First-principles data

r2SCAN+rVV10 gives an unsupported (100) nanosheet comprising 6 cationic layers of t-Hf$_{0.5}$Zr$_{0.5}$O$_2$ (P42/nmc) (hkl relative to a 3.6 Å × 3.6 Å × 5.2 Å cell, alternating Hf and Zr cation planes, unpassivated) (remark: not checked against measurements; the film left that phase as it relaxed, and what it became depends on the search) a surface excess energy per unit area relative to the parent crystal, averaged over both sides of 1.558 J m-2, an energy with respect to the bulk monoclinic (P21/c) phase of 695.6 meV per cation and an abs. face-to-face vacuum-level offset of 0.00 eV.
r2SCAN on r2SCAN+rVV10 geometries predicts that a Pca2_1 HfO$_2$ (101) slab in vacuum (8 cation layers) (polar axis ∥ c, bare, relaxed in-plane cell, as-cut areas, +/− faces defined by as-cut P) (remark: not checked against measurements; the film left that phase as it relaxed, and what it became depends on the search) has a surface excess energy per unit area relative to the parent crystal, averaged over both sides of 1.253 J m-2, an energy with respect to the bulk monoclinic (P21/c) phase of 417.4 meV per cation and a vacuum level of the positively polarized surface relative to the negatively polarized surface of -0.01 eV.
r2SCAN on r2SCAN+rVV10 geometries gives a Pca2_1 ZrO$_2$ (111) slab in vacuum (5 cation layers) (polar axis: c, biaxial strain: -3%, adsorbates: none, face labels: by as-cut polarization) (remark: not checked against measurements; the film left that phase as it relaxed, and what it became depends on the search) a surface excess energy per unit area, averaged over both sides and referenced to the equally strained crystal of 0.981 J m-2, an E$_{rel}$ (ref. bulk m-phase, P21/c, at zero strain) of 404.2 meV per cation and a vacuum level of the positively polarized surface relative to the negatively polarized surface of 0.00 eV.
r2SCAN+rVV10 predicts that a substrate-free film of 7 cation layers cut parallel to (0001) from a wurtzite-type ZnO crystal (P63mc) (bare surfaces) (remark: not checked against measurements; unsure, as the film's gap is nearly or fully closed in r2SCAN+rVV10; includes the effect of the field from its faces' net charge) has a surface excess energy per unit area relative to the parent crystal, averaged over both sides of 2.076 J m-2 and an energy above the bulk wurtzite phase (P63mc) of 334.7 meV per cation.
r2SCAN on r2SCAN+rVV10 geometries predicts that a free-standing (0001) film of 4 cation layers cut from wurtzite (P63mc) GaN (bare, faces named by its polarization as cut) (remark: not checked against measurements; the film left that phase as it relaxed, and what it became depends on the search) has a surface excess energy per unit area relative to the parent crystal, averaged over both sides of 2.471 J m-2, an energy above the bulk wurtzite phase (P63mc) of 677.3 meV per cation and a vacuum level of the positively polarized surface relative to the negatively polarized surface of 0.01 eV.
r2SCAN+rVV10 predicts that an unsupported (100) slab of rutile GeO$_2$ (space group P42/mnm) containing 2 cation layers (bare surfaces) (remark: not checked against measurements; the film left that phase as it relaxed, and what it became depends on the search) has a surface excess energy per unit area relative to the parent crystal, averaged over both sides of 1.017 J m-2, a ΔE vs. bulk rutile (P42/mnm) of 803.9 meV per cation and an abs. face-to-face vacuum-level offset of 0.00 eV.
PBEsol on r2SCAN+rVV10 geometries gives a self-standing TiO$_2$(001) film of 2 cationic layers derived from the bulk brookite structure (clean slab, indexed to a 9.2 × 5.4 × 5.1 Å bulk cell) (remark: not checked against measurements; the film left that phase as it relaxed, and what it became depends on the search) a surface excess energy per unit area relative to the parent crystal, averaged over both sides of 0.625 J m-2 and an abs. face-to-face vacuum-level offset of 0.00 eV.